DFT results

When a shorted capacitor of polar (Pca21) Hf0.5Zr0.5O2 (001) between Mo(110) electrodes (8 cation planes thick, ordered alloy, bcc Mo strained to fit the film, abrupt single-domain model, polarization counted from cubic fluorite, with Nb in place of the metal of the electrode's first plane at its top interface, polarized away from the top interface, planes counted from the interface that the polarization points away from) is calculated with r2SCAN+rVV10 (remark: not checked against measurements), the cation–anion polar displacement along the film normal in cation plane 2 is 0.30 angstrom, the cation–anion polar displacement along the film normal in cation plane 3 is 0.31 angstrom, the cation–anion polar displacement along the film normal in cation plane 4 is 0.31 angstrom, the cation–anion polar displacement along the film normal in cation plane 5 is 0.31 angstrom, the cation–anion polar displacement along the film normal in cation plane 6 is 0.32 angstrom and the cation–anion polar displacement along the film normal in cation plane 7 is 0.31 angstrom.
We ran r2SCAN+rVV10 on the short-circuited W(110)/Pca2_1-Hf0.5Zr0.5O2(001)/W(110) heterostructure (8 cation layers thick, ordered cation sublattice, bcc W matched to the film's in-plane cell, single-domain model with abrupt interfaces, polarization taken relative to cubic fluorite, polarization pointing upward, one added O between cation layers 6 and 7 from the bottom, 1 O per 79 Å², neutral supercell, layer indices from the interface at the tail of P) (remark: not checked against measurements; the added atom left the layer that it was put in) and found that its cation–anion polar displacement along the film normal in cation plane 2 is 0.31 angstrom, its cation–anion polar displacement along the film normal in cation plane 3 is 0.33 angstrom, its cation–anion polar displacement along the film normal in cation plane 4 is 0.33 angstrom, its cation–anion polar displacement along the film normal in cation plane 5 is 0.34 angstrom, its cation–anion polar displacement along the film normal in cation plane 6 is 0.34 angstrom and its cation–anion polar displacement along the film normal in cation plane 7 is 0.34 angstrom.
When a shorted capacitor of polar (Pca21) ZrO2 (001) between RhAl(110) electrodes (8 cation planes thick, CsCl-type RhAl strained to fit the film, abrupt single-domain model, polarization counted from cubic fluorite, polarized from bottom to top, with one O moved from the film's outermost layer into the electrode at the top interface, one per 80 Å², neutral cell, planes counted from the interface that the polarization points away from) is calculated with r2SCAN+rVV10 (remark: not checked against measurements; an electrode reconstructed; the defect may be spread over several sites), the cation–anion polar displacement along the film normal in cation plane 2 is 0.30 angstrom, the cation–anion polar displacement along the film normal in cation plane 3 is 0.31 angstrom, the cation–anion polar displacement along the film normal in cation plane 4 is 0.31 angstrom, the cation–anion polar displacement along the film normal in cation plane 5 is 0.32 angstrom, the cation–anion polar displacement along the film normal in cation plane 6 is 0.32 angstrom and the cation–anion polar displacement along the film normal in cation plane 7 is 0.33 angstrom.
When a shorted capacitor of polar (Pca21) Hf0.5Zr0.5O2 (001) on Ti-ended TiN(111) and under RuAl(110) (8 cation planes thick, ordered alloy, rock-salt TiN and CsCl-type RuAl strained to fit the film, abrupt single-domain model, polarization counted from cubic fluorite, polarized away from the top interface, planes counted from the interface that the polarization points away from) is calculated with r2SCAN+rVV10 (remark: not checked against measurements; the film became distorted at an interface), the cation–anion polar displacement along the film normal in cation plane 2 is 0.23 angstrom, the cation–anion polar displacement along the film normal in cation plane 3 is 0.24 angstrom, the cation–anion polar displacement along the film normal in cation plane 4 is 0.24 angstrom, the cation–anion polar displacement along the film normal in cation plane 5 is 0.24 angstrom, the cation–anion polar displacement along the film normal in cation plane 6 is 0.24 angstrom and the cation–anion polar displacement along the film normal in cation plane 7 is 0.16 angstrom.